Simulation summary

r2SCAN+rVV10 predicts that a Ru atom (in C7H9Ru; bonded to 5 C, and to 4 Ir of the surface) of the adsorbed product of the step Ru(EtCp)2 → Ru(EtCp)* + EtCp* on clean Ir(111) surface (θ = 0.98 nm⁻²) (remark: the product may have lower forms) has a minimum Ru–C bond length of 2.17 Å, a longest Ru-C bond distance of 2.29 Å, a closest Ru–Ir contact distance to the surface of 2.43 Å, a largest Ru(adsorbate)–Ir(surface) bond distance of 3.17 Å and a z coordinate relative to the highest non-hydrogen atom of the slab without adsorbate of 2.0 Å.